DFT results

Br4Cl4HfZr (space group P2, No. 3) was studied in r2SCAN+D3(BJ), where its shear modulus (Hill average) equals 5.76 GPa, its Young's modulus (Hill average) equals 14.93 GPa, its energy of mixing from HfCl2Br2 and ZrCl2Br2 in the P2/c structure equals -0.173 meV/atom and its Poisson's ratio (Hill average) equals 0.297. Within r2SCAN+SOC, an Al-on-Zn substitution (Al_Zn) (site 1 of 2) in CdMgO6Zn4 (space group P3, No. 143) (1 of 12 replaced) (remark: doubtful: it includes the strain energy of another functional's geometry) is found to have a substitution energy of -2.99 eV.